DFT results

Calculations on a Sc substitutional on Hf in ordered Hf$_{0.5}$Zr$_{0.5}$O$_{2}$ (Pc) (N↑ − N↓ equivalent to 1 μB at q = 0 and 0 μB at q = -1) with DFT-HSE06 (remark: the same atoms are lower as another defect; from an extrapolated curve; such values missed their lab check) yield a ΔE$_{rel}$ at q = 0, initial geometry q = -1 of 1.05 eV and a Huang–Rhys factor S for relaxation in charge state 0 from the geometry of charge state -1 of 28. With HSE06 on r2SCAN geometries, we obtain for cubic CdS (F$\bar{4}$3m) (shear plane (111), shear direction [11$\bar{2}$], remaining stresses zero) (remark: the same calculation in r2SCAN missed its lab check; another distortion may set in much earlier) a τ$_{ideal}$ (est. at r2SCAN γ$_{peak}$) of 2.75 GPa. Calculations on the complex formed by a Zn-on-Ga antisite defect and a N substitutional on O in monoclinic ZnGaInO$_{4}$ (P2/m) (cation-ordered model, O sublattice site surrounded by 2 Ga + 2 Zn at 1.99 Å on average, spin moment 2 μB at charge 0 and 1 μB at charge -1, higher-energy local minimum at charge -1) with DFT-r2SCAN (remark: one charge is never the lowest (negative U); the pair isn't bound at some charges; such values missed their lab check) yield a 0 K emission peak width (FWHM) for capture of a CBM electron by the 0 charge state of 0.41 eV. Calculations on an O atom (neighbours Ga at 1.86 Å (which has 4 O), Ga at 1.86 Å (4 O), Ga at 1.89 Å (4 O)) in non-crystalline Ga-Zn oxide of metal composition Ga:Zn = 1:1 (melt-quench model no. 1, without defects, 1 eV smearing, energy calibration from the experimental ZnO peak position) with r2SCAN with a full core hole (remark: such values missed their lab check; a learned potential made the glass) yield an O K-edge absorption threshold (taken at a cross-section of 0.25 Mb) of 533.34 eV, an absorption-weighted mean photon energy ⟨E⟩ at the O K edge from 528 to 548 eV of 539.00 eV, a X-ray absorption peak energy E$_{p}$ (O K edge, 1st of 3 peaks) of 535.1 eV, a position of the 2nd of 3 oxygen K-edge absorption peaks of 538.1 eV and a position of the 3rd of 3 oxygen K-edge X-ray absorption peaks of 544.2 eV.